Calculated properties

HSE06 + transition-state theory with r2SCAN prefactors predicts that V_O in a-Ga-Zn-O (Ga:Zn = 5:1) (site-averaged) (remark: a learned potential made the glass; not checked against measurements) has a log10 of the vacancy hop rate (s⁻¹), lowest-barrier hop, charge state +2, 100 °C of 3.0, a log10 of the vacancy hop rate (s⁻¹), lowest-barrier hop, charge state +2, 250 °C of 5.9 and a log10 of the vacancy hop rate (s⁻¹), lowest-barrier hop, charge state +2, 400 °C of 7.5.

HISS + transition-state theory with r2SCAN prefactors predicts that a V_O+2H complex in a-GaZnO (Ga:Zn = 2:1) (site-averaged) (remark: a learned potential made the glass; not checked against measurements) has a log10 of the lowest-barrier hop rate per second, two H on metals → one H on metal + hydroxyl, charge 0, 100 °C of -12.1, a log10 of the lowest-barrier hop rate per second, two H on metals → one H on metal + hydroxyl, charge 0, 250 °C of -4.8 and a log10 of the lowest-barrier hop rate per second, two H on metals → one H on metal + hydroxyl, charge 0, 400 °C of -0.7.

DD-PBE0 + transition-state theory with r2SCAN prefactors predicts that missing oxygen atom in a low-density amorphous InGaZnO4 network of 4.75 g/cm³ (site-averaged) (remark: a learned potential made the glass; not checked against measurements) has a log10 of the vacancy hop rate (s⁻¹), lowest-barrier hop, charge state +2, 100 °C of 3.1, a log10 of the vacancy hop rate (s⁻¹), lowest-barrier hop, charge state +2, 250 °C of 6.0 and a log10 of the vacancy hop rate (s⁻¹), lowest-barrier hop, charge state +2, 400 °C of 7.5.

r2SCAN + transition-state theory predicts that interstitial hydrogen in amorphous indium gallium zinc oxide (In:Ga:Zn = 1:3:2) (site-averaged) (remark: a learned potential made the glass; not checked against measurements) has a log10 of the proton hop rate (s⁻¹) to another O, lowest-barrier hop, charge state +1, 100 °C of 4.9, a log10 of the proton hop rate (s⁻¹) to another O, lowest-barrier hop, charge state +1, 250 °C of 7.2 and a log10 of the proton hop rate (s⁻¹) to another O, lowest-barrier hop, charge state +1, 400 °C of 8.4.

HSE06 + transition-state theory with r2SCAN prefactors predicts that interstitial hydrogen in amorphous indium gallium zinc oxide (In:Ga:Zn = 2:1:2) (site-averaged) (remark: a learned potential made the glass; not checked against measurements) has a log10 of the proton hop rate (s⁻¹) to another O, lowest-barrier hop, charge state +1, 100 °C of 4.0, a log10 of the proton hop rate (s⁻¹) to another O, lowest-barrier hop, charge state +1, 250 °C of 6.7 and a log10 of the proton hop rate (s⁻¹) to another O, lowest-barrier hop, charge state +1, 400 °C of 8.0.

HISS + transition-state theory with r2SCAN prefactors predicts that a V_O+2H complex in a-InZnO (In:Zn = 1:1) (site-averaged) (remark: a learned potential made the glass; not checked against measurements; a larger cell would probably lower r2SCAN's barrier at most sites) has a log10 of the lowest-barrier hop rate per second, two H on metals → one H on metal + hydroxyl, charge 0, 100 °C of -2.6, a log10 of the lowest-barrier hop rate per second, two H on metals → one H on metal + hydroxyl, charge 0, 250 °C of 1.8 and a log10 of the lowest-barrier hop rate per second, two H on metals → one H on metal + hydroxyl, charge 0, 400 °C of 4.3.

HSE06 + transition-state theory with r2SCAN prefactors predicts that an interstitial H2 molecule in 1:1:2 amorphous In-Ga-Zn oxide (ratio In:Ga:Zn) (averaged over void-adjacent sites) (remark: a learned potential made the glass; not checked against measurements) has a decimal logarithm of the per-second rate of the lowest-barrier step from H2 to a metal-bonded H plus a hydroxyl group at 100 °C, charge 0 of 5.6, a decimal logarithm of the per-second rate of the lowest-barrier step from H2 to a metal-bonded H plus a hydroxyl group at 250 °C, charge 0 of 7.4 and a decimal logarithm of the per-second rate of the lowest-barrier step from H2 to a metal-bonded H plus a hydroxyl group at 400 °C, charge 0 of 8.3.

r2SCAN + transition-state theory predicts that amorphous Ga2O3 with an O vacancy (site-averaged) (remark: a learned potential made the glass; not checked against measurements) has a log10 of the vacancy hop rate (s⁻¹), lowest-barrier hop, charge state +2, 100 °C of 5.2, a log10 of the vacancy hop rate (s⁻¹), lowest-barrier hop, charge state +2, 250 °C of 7.4 and a log10 of the vacancy hop rate (s⁻¹), lowest-barrier hop, charge state +2, 400 °C of 8.7.